When the (11-20) surface of La2MgGeO6 (space group R-3) (ending in O over O and O) is calculated with DFT-r2SCAN, the occupied surface-state energy relative to the VBM is 0.30 eV, the E_CBM − ESS (lowest unoccupied surface state) is 0.77 eV and the azimuthally averaged tensile surface stress is 1.3 N/m.

When the (010) facet of arsenopyrite-type RuSbTe (SbTe termination above 2 Ru) is calculated with DFT-r2SCAN, the occupied surface-state energy relative to the VBM is 0.27 eV, the E_CBM − ESS (lowest unoccupied surface state) is 0.19 eV and the azimuthally averaged tensile surface stress is 0.2 N/m.

We ran DFT-r2SCAN on the (331) facet of rubidium closo-dodecaborate (space group Fm-3) (H (out of BH) termination above H (out of BH2), BH (out of B2H), H (out of BH), B (out of BH), B (out of B2H), B, RbH, BH (out of BH2), BH, B (out of BH) and BH2) and found that its occupied surface-state energy relative to the VBM is 0.41 eV and its azimuthally averaged tensile surface stress is 0.1 N/m.

When the (10-14) facet of CrInF6 (space group R-3) (F termination above F and InCrF2) is calculated with r2SCAN+U, the occupied surface-state energy relative to the VBM is 0.67 eV, the E_CBM − ESS (lowest unoccupied surface state) is 0.16 eV and the azimuthally averaged tensile surface stress is 0.3 N/m.

When the (010) facet of vanadium(II) sulfide (space group Cmcm) (S termination above 2 V) is calculated with DFT-r2SCAN, the occupied surface-state energy relative to the VBM is 0.20 eV, the E_CBM − ESS (lowest unoccupied surface state) is 0.27 eV and the azimuthally averaged tensile surface stress is 0.8 N/m.

We ran DFT-r2SCAN on the (100) facet of SrTiP2O8 (space group C2/c) (half a plane of Sr termination above O) and found that its occupied surface-state energy relative to the VBM is 0.15 eV and its azimuthally averaged tensile surface stress is -1.1 N/m.

We ran DFT-r2SCAN on the (001) facet of Sc4BaSi5O17 (space group P21/m) (2 O termination above Ba (out of BaO2), 2 O, 2 Si, Sc2O2, 2 O, 2 O (out of BaO2) and Si) and found that its occupied surface-state energy relative to the VBM is 0.93 eV and its azimuthally averaged tensile surface stress is 1.6 N/m.

We ran DFT-r2SCAN on the (10-2) facet of ZrHf3O8 (space group P-1) (4 O termination above 2 O) and found that its occupied surface-state energy relative to the VBM is 0.21 eV and its azimuthally averaged tensile surface stress is 0.2 N/m.

We ran DFT-r2SCAN on the (110) facet of HfCaSiO5 (space group C2/c) (O termination above CaSiO, O and O) and found that its occupied surface-state energy relative to the VBM is 1.15 eV and its azimuthally averaged tensile surface stress is -1.9 N/m.

We ran DFT-r2SCAN on the (210) facet of B1 sodium hydride (half a plane of NaH termination above NaH) and found that its occupied surface-state energy relative to the VBM is 0.11 eV and its azimuthally averaged tensile surface stress is 0.3 N/m.

When the (10-1) facet of Cr3NaO8 (space group C2/m) (2 O termination above 2 O and Cr) is calculated with r2SCAN+U, the occupied surface-state energy relative to the VBM is 0.36 eV and the azimuthally averaged tensile surface stress is 0.2 N/m.

We ran DFT-r2SCAN on the (100) surface of RhAsS (space group Pca21) (ending in AsS over 2 Rh) and found that its occupied surface-state energy relative to the VBM is 0.57 eV, its E_CBM − ESS (lowest unoccupied surface state) is 0.47 eV and its azimuthally averaged tensile surface stress is -0.2 N/m.

When the (110) facet of RbSmC2O6 (space group C2/c) (O termination above Rb) is calculated with DFT-r2SCAN (remark: 4f levels left out), the occupied surface-state energy relative to the VBM is 0.64 eV and the azimuthally averaged tensile surface stress is 0.8 N/m.

When the (010) facet of NiBaO2 (space group Cmcm) (Ba termination above 2 O) is calculated with r2SCAN+U, the occupied surface-state energy relative to the VBM is 0.15 eV and the azimuthally averaged tensile surface stress is 1.1 N/m.

When the (110) facet of MnSr2Ge2O7 (space group P-421m) (half a plane of Mn termination above 2 O) is calculated with r2SCAN+U, the occupied surface-state energy relative to the VBM is 0.40 eV and the azimuthally averaged tensile surface stress is 0.8 N/m.

When the (010) facet of calcium manganese diphosphate (space group P-1) (3 O termination above Ca) is calculated with r2SCAN+U, the occupied surface-state energy relative to the VBM is 0.46 eV and the azimuthally averaged tensile surface stress is 1.5 N/m.